{"formula": "NbTaSc2O8", "sg": "I-4", "xc": "MACE-MPA-0 (machine-learned potential)", "remark": "doubtful: the cell and its end members may not have kept one structure", "energy of mixing ΔE_mix (reference states: ScTaO4 and ScNbO4, both in space group I41/a) [meV atom⁻¹]": -0.091}